DFT results

SnZnO<sub>2</sub> (P-1), neutral Sn vacancy (V<sub>Sn</sub>) (4-fold site), supercell size: 32 atoms, reference: pure elements / r2SCAN+rVV10 / formation energy 2.04 eV
(110)-oriented Mn<sub>2</sub>Fe<sub>3</sub>Co<sub>2</sub> surface (C2/m), film thickness 3.8 Å / r2SCAN meta-GGA / γ<sub>surf</sub> 2.35 J m⁻²
Y<sub>3</sub>Ru<sub>2</sub>Ge<sub>4</sub> (C2/m) / N12 (remark: doubtful: it includes the strain energy of another functional's geometry) / E<sub>f</sub> -0.83 eV per atom
(110)-oriented CoPd<sub>2</sub>Al<sub>3</sub> surface (P4/mmm), film thickness 8.2 Å / DFT (PBEsol) / γ<sub>surf</sub> 1.69 J m⁻²
BaGa<sub>2</sub>Si<sub>2</sub> (Cmcm), neutral Ga vacancy (V<sub>Ga</sub>), 30-site supercell / r2SCAN meta-GGA / DOS within ~0.4 eV of E<sub>F</sub> 0.236 states/eV per atom
LaIrAs<sub>2</sub> (R-3m) / r2SCAN meta-GGA / E<sub>f</sub> -1.05 eV per atom
Al6GaInP4As4 (Imm2) / GFN1-xTB (tight binding) / arithmetic mean of the Voigt and Reuss shear moduli 29.76 GPa / VRH Young's modulus 77.37 GPa / largest normal-mode wavenumber at the simulation cell's Brillouin-zone center 388.4 cm-1 / energy relative to the composition-weighted average of InAl<sub>3</sub>P<sub>2</sub>As<sub>2</sub> and GaAl<sub>3</sub>P<sub>2</sub>As<sub>2</sub> in their Amm2 forms -10.55 meV per atom / Poisson's ratio from the Hill-averaged bulk and shear moduli 0.300 / empirically estimated Vickers hardness 4.494 GPa
Ba2Pt, (11-20) film, about 9 Å thick / DFT (PBEsol) / lattice parameter a 7.669 angstrom / b 7.826 angstrom / ⟨d<sub>NN</sub>⟩ 2.955 angstrom / geometric thickness (center to center of the outermost atoms) 6.686 angstrom